Task: estimate the PBEsol result for a sheet of BiSbTe3 (+1% uniaxial strain along a shortest lattice vector).
Answer: mean electron mass 0.09 electron masses

Q: What does HSEsol give for Li$_{2}$MgZrSeS$_{3}$ (Pm, no. 6)?
A: The mean electron mass is 0.41 electron masses.

Task: estimate the TASK result for ordered Cs$_{0.5}$Rb$_{0.5}$O (C2, no. 5) (C2 chemical order, 62% hetero-pairs) (remark: doubtful).
Answer: mean electron mass 1.15 electron masses

Task: estimate the MS1 result for K3BiAs6Se12 (P-3).
Answer: mean electron mass 0.38 electron masses

Task: estimate the HSE06+D3(BJ) result for C$_{16}$H$_{12}$O$_{2}$Se$_{9}$ (P-1, no. 2) (keeping the C$_{16}$H$_{12}$O$_{2}$S$_{9}$ lattice).
Answer: mean electron mass 6.19 electron masses

Q: What does PBEsol give for Fr$_{8}$ZrSnTe$_{8}$ (Amm2, no. 38)?
A: The mean electron mass is 0.59 electron masses.

Task: estimate the LDA result for RbLiH$_{2}$Br$_{2}$Cl$_{2}$ (C2, no. 5) (uniaxial strain ε = -2.4% along [010]).
Answer: mean electron mass 0.38 electron masses

Q: What does GLLB-SC give for InS (indium monosulfide) (Pnnm, no. 58) (+4.5% shear deformation between [010] and [001])?
A: The mean electron mass is 0.39 electron masses.
In experiments on unstrained InS (orthorhombic, Pnnm), the electron mass is 0.4 m_e.

Task: estimate the PBEsol+D3 result for CdS (cadmium sulfide) (R-3m, no. 166) (remark: doubtful: it relaxed to a cell whose proportions differ from the given one's by over 8%).
Answer: mean electron mass 0.10 electron masses
In experiments on CdS (phase not stated), the electron mass is 0.21 m_e (weighted average over directions).

Task: estimate the r2SCAN result for Ga$_{5}$Al$_{3}$Se$_{7}$S (P3m1, no. 156) (external pressure of 0.5 GPa) (remark: doubtful).
Answer: mean electron mass 0.60 electron masses

Q: What does r²SCAN+D3(BJ) give for C7H4BrNS (P21)?
A: The mean electron mass is 2.38 electron masses.

Q: What does rVV10 give for C20H24N4O10 (P-1) (at 1.5 GPa) (remark: doubtful: the cell isn't fully relaxed)?
A: The mean electron mass is 4.27 electron masses.